DFT results

formula, system, functional, remark, result
Ru(0001) with 6.0×10¹⁴ cm⁻² Cl adsorbed on the terrace, "etch step *RuO2 + *Cl → RuO2Cl(g) (the Ru is an adatom, and takes Cl from the terrace), 1.01 nm² cell", rev-vdW-DF2//r²SCAN+rVV10, not checked against measurements; no saddle was found; the open-shell product is less sure, "activation barrier (from the start of the path) 3.89 eV; overall barrier (largest rise from any state to a later one, desorption included) 3.89 eV"
free-standing (111) slab of polar orthorhombic (Pca21) ZrO2 with 5 cation layers, "polar axis c, with 1 × (O replaced by N on the positive face and O replaced by F on the negative face) per 46 Å² cell", r²SCAN+rVV10, not checked against measurements, effective coordination number in cation layer 1 (counted from the polarization's positive face) 5.5; effective coordination number in cation layer 2 (counted from the polarization's positive face) 6.7; effective coordination number in cation layer 3 (counted from the polarization's positive face) 6.7; effective coordination number in cation layer 4 (counted from the polarization's positive face) 6.7; effective coordination number in cation layer 5 (counted from the polarization's positive face) 5.8
perovskite SrTiO3 with 1 Y substituting for Ti and 1 H interstitial per 4 formula units, "lowest arrangement found, stress-free, space group P1, pseudocubic axes a ≤ b ≤ c, single domain at 0 K and fixed strain", r²SCAN+rVV10 with PBEsol's Born charges and ε∞, "this method missed its lab check; the cell is polar, so this may be a frozen ferroelectric's response; omits the quantum motion that keeps real SrTiO3 non-polar", lowest principal static permittivity 22.5; middle principal static permittivity 61.5; highest principal static permittivity 80.5
planar-constrained hexagonal h-Ga0.75Sc0.25N with 16.7% of the cations replaced by Y, "stress-free, one quasi-random Ga28Sc12Y8N48 cell", HSE06 on r²SCAN+rVV10 geometries, not checked against measurements, energy relative to the wurtzite phase 170.2 meV per formula unit
BrO + H⁺ + 2e⁻ channel in the electron ionization of gas-phase HOBr, -, CCSD(T)//ωB97X-D3(BJ), not checked against measurements, thermochemical threshold energy at 0 K 17.73 eV
reaction Ir(C2H4)2(acac)* + O* → Ir(CH3C(O)CC(CH3)O)(C2H4)2* + OH* on Ir(111), acac: acetylacetonate, rev-vdW-DF2, this method puts whole depositions too far uphill, reaction energy (each species adsorbed separately) -0.19 eV
gas-phase dissociative electron attachment e⁻ + SnMeCl2 → SnMeCl + Cl⁻, -, PBE0-D3(BJ)//ωB97X-D3(BJ), not checked against measurements, thermochemical threshold energy at 0 K -0.93 eV
non-crystalline In–Ga–Zn oxide with [In]:[Ga]:[Zn] = 3:2:1, "Ga atom (bonded to 5 O; to 6 O without the defect; 2.34 Å from the defect) at an O vacancy holding one H (charge -1; as H on metal; the missing O was bonded to 2 In and 2 Ga; nearest metals In at 2.0 Å, In at 2.3 Å, Ga at 2.3 Å, Ga at 2.3 Å and In at 2.9 Å)", LAK on r²SCAN geometries, "such values missed their lab check; a learned potential made the glass; it may ionize in a larger cell; metals trap two of the electrons, and in HSE06 such forms are almost never as stable as charge +1", quadrupole coupling C_Q of ⁷¹Ga -8.6 MHz